DFT results

Within r²SCAN+rVV10//rev-vdW-DF2, AlBrCl(a) → AlBr(a) + Cl(a) on the Al-terminated (110) face of Al₃Ti (remark: this method puts whole depositions too far uphill) is found to have a ΔE of reaction with adsorbates at infinite separation of 0.37 eV.
Within DFT-r2SCAN, an In atom (neighbours O at 2.05, 2.09, 2.11, 2.15 and 2.49 Å; nearest metal Ga at 3.04 Å; 3.69 Å from the defect) at an O vacancy holding one H (charge 0; as H on metal; the missing O was bonded to 2 In and 1 Zn; nearest metals Zn at 1.9 Å, In at 2.2 Å, In at 2.2 Å, In at 3.2 Å and Zn at 3.2 Å) in amorphous InGaZnO₄ with a low mass density of 5.53 g cm⁻³ (remark: a learned potential made the glass; it may ionize in a larger cell; this form is never the stable one in HSE06) is found to have a s-orbital spin population in the atom's PAW sphere of 0.002 electrons, a p contribution to the atom's net spin in its projector augmented-wave (PAW) sphere of 0.001 electrons and a l = 2 spin population in the atom's PAW augmentation sphere of 0.000 electrons.
Within r²SCAN+rVV10//rev-vdW-DF2, Rh(C2H4)2(acac) adsorbed on Rh(111) precovered with 23.5 B per nm² (1.57 nm² cell, acac: acetylacetonate) (remark: the same calculation in rev-vdW-DF2 missed its lab check on clean surfaces; an adsorbed state may be short-lived; the layer has a lower arrangement that the search missed; the search may have missed a lower arrangement of the layer; the slab's lower magnetic state isn't used) is found to have an E_ad (negative = bound) of -2.17 eV.
Within HISS, H_i defect in amorphous In-Ga-Zn oxide, cation ratio In:Ga:Zn = 1:1:4 (remark: a learned potential made the glass; not checked against measurements; in r2SCAN it would probably ionise first at some sites) is found to have a σ of the lowest single-hop E_m over sites (H transfer from metal to metal, charge -1) of 0.37 eV.
Within optB88-vdW//rev-vdW-DF2, the Si-terminated MoSi₂(101̄1) slab (hexagonal bulk structure) with C₂H₄ adsorbed (remark: the same calculation in rev-vdW-DF2 missed its lab check) is found to have an E_ad (negative = bound) of -1.39 eV and an E_f (vs. CH₄(g), H₂(g)) of 0.93 eV.
Within rev-vdW-DF2, Ta(NH)I* + HI* formation from Ta(HI)(NH)I* on the (101̄1) plane of ε-TaN with a terminating N layer (remark: this method missed its lab check) is found to have an E_a from the adsorbed reactant of 0.13 eV.
The reaction [C5H7O2]* + HfCp2Me2 → Me* + [C5H7O2]Hf(C5H5)2Me (HfCp2Me2 = bis(cyclopentadienyl)dimethylhafnium) at a full inhibitor layer of acetylacetone (enol) (bound by Hacac + NH2* → C5H7O2* + NH3; 3.4 per nm²) on amorphous Si3N4 with 4.3 NH2 and 4.3 NH per nm² (1.16 nm² cell, gas at 10 Pa) was studied in transition-state theory on ωB97M-V//r²SCAN+rVV10 (remark: not checked against measurements; from a constrained structure, not a true saddle; its edge-sharing tetrahedra may be unusually reactive; one patch of a glass that a learned potential made; the final products' energy is unknown; the slab has a lower form; with estimated vibrations), where its log10 of the site-normalised net rate (s⁻¹) at 150 °C, parallel reactions not considered equals -54.8, its log10 of the site-normalised net rate (s⁻¹) at 250 °C, parallel reactions not considered equals -44.9 and its log10 of the site-normalised net rate (s⁻¹) at 350 °C, parallel reactions not considered equals -38.2.
Within B2GP-PLYP-D3(BJ)//ωB97X-D3(BJ), gaseous ZrEtCl3 (name: trichloro(ethyl)zirconium) (remark: not checked against measurements) is found to have a vertical IP of 9.75 eV, an adiabatic ionization potential of 8.92 eV, a vertical electron affinity EA_v of 0.52 eV, an adiabatic electron affinity of 1.10 eV and a vertical detachment energy of the anion of 1.70 eV.
hexagonal zirconium monophosphide was studied in RPBE//rev-vdW-DF2 (remark: not checked against measurements), where its E_form (from solid Zr and black phosphorus) equals -1.41 eV atom⁻¹.
Within RPBE on rescaled r²SCAN geometries, a freestanding 1.15-nm-thick (111)-oriented thin film of cubic aluminum (Al) (space group Fm3̄m) (5-atomic-layer slab, ordered Cl adsorption on the top side at a coverage of 7.3 × 10¹⁴ atoms/cm²) is found to have a density of states at the Fermi energy per conductor atom of 0.406 states/(eV atom).
Within DD-r²SCAN, Os on Ga's site in beta-Ga2O3 (space group C2/m) (in its lowest form at each charge) (remark: not checked against measurements) is found to have an E(2+/+) - E_VBM of 2.50 eV, a pressure coefficient of ε(+2/+1) − E_V of -3 meV/GPa and a pressure coefficient of the energy separation from the (+2/+1) level up to the CBM of 47 meV/GPa.
Within DFT (LDA), Zn-V co-doped wurtzite AlN with 8.33% Zn and 4.17% V on the cation sites (zero stress, single Al₄₂Zn₄V₂N₄₈ SQS, monodomain state) (remark: not checked against measurements) is found to have an elastic constant C11 of 372 GPa, an elastic constant C12 of 143 GPa, an elastic constant C13 of 116 GPa, an elastic constant C33 of 348 GPa and an elastic constant C44 of 105 GPa.
Within DFT-r2SCAN, a freestanding 0.53-nm-thick (001)-oriented thin film of orthorhombic titanium disilicide (TiSi₂) (space group Cmcm) (3 ML, T = 300 K, I ∥ [100]) (remark: not checked against measurements) is found to have a ballistic electrical conductance per unit width with a rigid -0.2 eV shift of the Fermi level of 5.63 G₀/nm, a ballistic electrical conductance per unit width with a rigid -0.1 eV shift of the Fermi level of 5.89 G₀/nm, a ballistic electrical conductance per unit width with a rigid +0.1 eV shift of the Fermi level of 5.87 G₀/nm and a ballistic electrical conductance per unit width with a rigid +0.2 eV shift of the Fermi level of 5.85 G₀/nm.
Within B3LYP-D4/C-PCM with no outer waters, aqueous [Co(HO2)(H2O)5]²⁺ (octahedral, quintet, ligand bound by 1 O, protonated at O; ligand, in any protonation state: peroxide) (remark: a ligand is largely a radical, so the oxidation state is only formal) is found to have a Co–O(ligand) bond length of 2.156 Å, a distance from Co to the nearest coordinated water oxygen of 2.082 Å and a longest Co–O(H2O) bond of 2.163 Å.
Within r²SCAN+rVV10, one NH3 molecule in non-crystalline SiO₂ of normal mass density from a bond-switching simulation (closest guest–host pair H···O at 2.33 Å, in one cell's bottleneck, bounded by a ring of 9 Si plus 9 O and centred 2.46 Å from the nearest atom of the glass without the guest) (remark: the glass is a bond-switching model) is found to have a length of the jump through the saddle point of 2.5 Å, a maximum net displacement of a glass atom in the jump over the barrier of 0.4 Å, an energy barrier for that single jump from its higher-energy side at coarser settings of 0.31 eV and a single-jump E_a from the more stable side (coarser settings) of 0.40 eV.
Within RPBE//rev-vdW-DF2, the surface reaction CH₂CHCO_ads → CHCHCO_ads + H_ads on single-crystal Ru(0001) (remark: not checked against measurements) is found to have a ΔE of reaction with adsorbates at infinite separation of -0.30 eV.
The reaction Hf* + 4 F* + 2 CH3CN(g) → Hf vacancy + HfF4(CH3CN)2(g) at a top Hf atom (originally bonded to already come out onto the surface, 6.3 Å from its site, and has 6 F) on m-HfO₂(1̄11) fluorinated to 18.3 F per nm² (restructured surface, 1.31 nm² supercell) was studied in RPBE//r²SCAN+rVV10 (remark: not checked against measurements; the surface has many rebuilt forms, and lower ones may exist; the surface is metastable, as it has a lower form), where its ΔE_overall per atom removed equals 0.36 eV.
Within LAK on r²SCAN geometries, an H atom (neighbours Zn at 1.60 Å (which has 4 O); nearest O at 2.52 and 2.56 Å) with the most spin in its sphere at interstitial H (charge 0; as H on metal; nearest metals Zn at 1.6 Å, Ga at 2.5 Å, Zn at 2.8 Å, Ga at 3.0 Å and In at 3.2 Å) in amorphous In-Ga-Zn oxide (In:Ga:Zn = 1:3:2) (remark: a learned potential made the glass; the structure isn't a minimum in HSE06; this form is never the stable one in HSE06) is found to have a Fermi contact term of the ¹H hyperfine interaction of 789 MHz, a smallest-magnitude principal value of the ¹H hyperfine tensor of 788 MHz, a principal hyperfine parameter A_ii of ¹H (second largest in magnitude) of 789 MHz and a ¹H hyperfine coupling tensor principal component (largest in magnitude) of 790 MHz.
the third transition state in the aqueous cleavage of the Si-N bond of SiCl(OH)2-NHSiH3 (a cluster model of nitride with leftover Cl) by water (helped by H3PO4) (3 further explicit waters, etchant at 1 mol/L, associative path; at this point: Si-N breaks) was studied in B3LYP-D4/C-PCM, where its Si-N bond distance (bond to the leaving group) equals 2.766 Å and its modulus of the imaginary frequency ω_i equals 96 cm^-1.
gaseous Rh(NH2)(OAc)2 (name: bis(acetato)(amido)rhodium) was studied in PBE0-D3(BJ)//ωB97X-D3(BJ) (remark: not checked against measurements), where its vertical IP equals 8.21 eV, its adiabatic ionization potential equals 7.68 eV, its vertical electron affinity EA_v equals 0.95 eV, its adiabatic electron affinity (rearranged anion) equals 2.11 eV and its vertical electron detachment energy of the rearranged anion equals 3.12 eV.
The reaction O-H* + HfCl4 → O-HfCl3* + HCl at a full inhibitor layer of 3-hexyne (bound by hexyne + H* → C6H11*; 2.7 per nm²) on amorphous MoO3 with 4.1 OH per nm² (a model of molybdenum's native oxide) (1.46 nm² cell) was studied in HSE06-D3(BJ)//r²SCAN+rVV10 (remark: not checked against measurements; one patch of a glass that a learned potential made), where its reaction energy between isolated reactants and isolated products equals 0.55 eV.
Co solute in orthorhombic nickel monosilicide (NiSi) (space group Pnma) (Δμ_i ≤ 0 and vacancy E_f ≥ 0 as the only bounds on the rich limits, no limits from other compounds) was studied in optB86b-vdW on r²SCAN geometries (remark: not checked against measurements), where its Ni-rich equilibrium activation enthalpy of interstitial diffusion, with its most stable site as the zero of energy equals 3.03 eV and its Si-rich equilibrium activation enthalpy of interstitial diffusion, with its most stable site as the zero of energy equals 4.01 eV.
Within PBEsol on r²SCAN+rVV10 geometries, La/F co-substituted anatase TiO₂ with 1 La on the Ti sublattice and 1 F on the O sublattice per 16 f.u. (most favorable arrangement found, cell and ions relaxed, space group Pm, axes referred to ideal anatase, a ≤ b) (remark: not checked against measurements) is found to have an average titanium Born charge along a of 6.34 e, a mean Born effective charge Z*_bb of Ti of 6.21 e, an average Born effective charge of Ti along the c axis of 5.50 e, an average lanthanum Born charge along a of 4.70 e, a mean Born effective charge Z*_bb of La of 3.85 e and an average Born effective charge of La along the c axis of 4.83 e.
Within ωB97M-V//ωB97X-D3(BJ), the gas-phase ion-pair formation e⁻ + Ta(NEt2) → Ta⁻ + NEt2⁺ (rearranged) + e⁻ (remark: not checked against measurements; an atom's spin-orbit lowering may be too small) is found to have a thermochemical onset at 0 K of 8.67 eV.